Computed values

Task: estimate the DFT-HSE06 result for monoclinic InCsS$_{2}$ (#15).
Answer: computed electronic band gap 3.36 eV

Q: What does DFT-HSE06 give for hexagonal Pb$_{2}$CaCl$_{6}$ (#189)?
A: The computed electronic band gap is 3.86 eV.

Task: estimate the DD-RSH-CAM with spin-orbit coupling result for 6R-plumbous iodide.
Answer: computed electronic band gap 2.63 eV
Measurements on PbI2 (P-3m1) find a band gap of 2.4 eV (approximate).

Q: What does r²SCAN+rVV10 give for monoclinic VOBrCl (#5)?
A: The computed electronic band gap is 1.44 eV.